cubic perovskite NbKO₃, (001) biaxial strain, ε = +2% / PBEsol / total energy per atom referenced to zero strain: 13.20 meV/atom / average in-plane stress (σxx + σyy)/2 (tensile > 0): 8.310 GPa
ordered PbS₀.₅Te₀.₅ (Pmm2, #25), (100) biaxial strain, ε = +3% / MACE-MPA-0 (machine-learned potential) / total energy per atom referenced to zero strain: 9.145 meV/atom / average in-plane stress (σxx + σyy)/2 (tensile > 0): 1.422 GPa
CaNa₂OF₂ (P4/mmm, #123), (001) biaxial strain, ε = -1% / PBEsol / total energy per atom referenced to zero strain: 1.464 meV/atom / average in-plane stress (σxx + σyy)/2 (tensile > 0): -1.130 GPa
NaH (Fm-3m), -2.25% biaxial strain in the (001) plane / PET-OMAD-S (machine-learned potential) / total energy per atom referenced to zero strain: 2.313 meV/atom / average in-plane stress (σxx + σyy)/2 (tensile > 0): -1.248 GPa
Lu2ScIn9 (P-3m1), -0.8% biaxial strain in the (11-20) plane / PBE (remark: doubtful) / total energy per atom referenced to zero strain: 1.088 meV/atom
ordered Ge₀.₂₅Si₀.₇₅ (P4̄m2, #115), (001) biaxial strain, ε = -4.5% / PET-OMat-S (machine-learned potential) / total energy per atom referenced to zero strain: 43.48 meV/atom / average in-plane stress (σxx + σyy)/2 (tensile > 0): -7.641 GPa
lanthanum yttrium oxide LaYO₃ (P3m1, #156), +2.25% equibiaxial strain in (101̄0), other strain components zero / MACE-MPA-0 (machine-learned potential) / total energy per atom referenced to zero strain: 11.16 meV/atom / average in-plane stress (σxx + σyy)/2 (tensile > 0): 4.964 GPa
t-Te, uniaxially strained by -0.8% along [112̄0] / PBEsol+D3 / total energy per atom referenced to zero strain: 0.225 meV/atom / uniaxial stress (+ tensile, − compressive): -0.264 GPa
ordered Ge₀.₄Si₀.₆ (C2/m, #12), (001) biaxial strain, ε = -1% / PET-MAD-S 1.6 (machine-learned potential) / total energy per atom referenced to zero strain: 1.984 meV/atom / average in-plane stress (σxx + σyy)/2 (tensile > 0): -1.559 GPa
demicheleite-(Br) (BiSBr) (Pnma), +1.5% biaxial strain in the (100) plane / PBE+D3 / total energy per atom referenced to zero strain: 2.238 meV/atom / average in-plane stress (σxx + σyy)/2 (tensile > 0): 0.807 GPa
Fe₂Co₂PtNi₃ intermetallic (Pmm2, #25), under uniaxial strain of -2.4% in the [100] direction, other dimensions fixed / EAM (force field) / total energy per atom referenced to zero strain: 4.433 meV/atom / uniaxial stress (+ tensile, − compressive): -5.242 GPa
potassium lanthanum titanium oxide KLaTiO₄ (P4/nmm, #129), (001) biaxial strain, ε = -1% / CHGNet 0.3.0 (machine-learned potential) / total energy per atom referenced to zero strain: 1.419 meV/atom / average in-plane stress (σxx + σyy)/2 (tensile > 0): -1.475 GPa